Simulation summary

| Compound | Symmetry | Case | experiment | Functional | Remark | Result |
|---|---|---|---|---|---|---|
| monoclinic FeCo₃Ni₂ | C2/m, no. 12 | - | - | PET-OMat-S (machine-learned potential) | without LO-TO splitting | highest-frequency Γ mode without LO–TO splitting 275 cm⁻¹ |
| monoclinic Sc₆As₂SeS₃ | C2, no. 5 | - | - | DFT (PBEsol) | - | volume 18.4 Å³/atom |
| Al6C3N2 | R-3m | Be substituting for Al (next to 1 N), 1 in 24 | - | DFT (r2SCAN) | - | ΔE_sub -0.05 eV |
| trigonal GaB₂P₂Sb(112̄0) surface | P3m1, no. 156 | 5.4 Å film | - | HLE16 | - | calculated energy band gap 0.00 eV |
| orthorhombic Fe₅Ag₂Pt₂Ni | Pmm2, no. 25 | - | - | hybrid DFT (HSE06) | doubtful: it includes the strain energy of another functional's geometry | formation energy from the elements -0.11 eV/atom |
| YSc2PtGa3Ge2 | Amm2 | (010) surface, 5.9 Å film | - | hybrid DFT (HSE06) | - | DOS near E_F (about ±0.2 eV) 0.266 states/eV per atom |
| alpha-Cu₃V₂O₈ | - | tungsten-for-vanadium substitution, 1 in 4 | - | DFT (r2SCAN) | - | ΔE_sub 0.71 eV |
| tetragonal Rb₂GeCl₄Br₂ | I4/mmm, no. 139 | selenium-for-chlorine substitution, 1 in 16 | - | DFT-LDA | - | M_tot per cell 1 Bohr magnetons; largest local spin magnetic moment μ_spin 0.737 Bohr magnetons |
| monoclinic InAl₃As₃Sb(010) surface | Cm, no. 8 | 8.3 Å film | - | HISS | - | IP 5.86 eV |
| cubic AgCu₄Sn | F4̄3m, no. 216 | indium-for-tin substitution, 1 in 4 | - | DFT (PBEsol) | - | ΔE_sub 0.00 eV |
| chalcopyrite ZnSnAs₂ | - | tantalum-for-tin substitution, 1 in 8 | undoped ZnSnAs2 (chalcopyrite, I-42d): band gap = 0.73 eV (at Γ) | hybrid DFT (HSE06) | doubtful | calculated max. energy gap near E_F 0.339 eV |
| hexagonal MgGdAg(101̄0) surface | P6̄2m, no. 189 | 6.6 Å film | - | hybrid DFT (HSE06) | not the ground state; doubtful: the cell's symmetry or starting geometry may have kept it from a lower structure | magnetization M 2.70 μB/atom |